First-principles data

compound & space group & functional & E$_{ads}$(OH) from MLIP relaxation [eV] \\
\hline
rutile TiO$_2$(100) surface & P4$_2$/mnm, No. 136 & learned potential, on a structure that it relaxed and DFT didn't & 2.15 \\